Computed values

crystal  space group  system  theory  total spin-up minus spin-down population of the Al atoms [electrons]  total spin-up minus spin-down population of the Ca atoms [electrons]  total spin-up minus spin-down population of the N atoms [electrons]
wurtzite aluminium nitride  P63mc, no. 186  calcium-for-aluminum substitution, charge 0, spin 1/2, about Cs symmetry  DD-PBE0 on HSE06 geometries  -0.01  0.05  0.96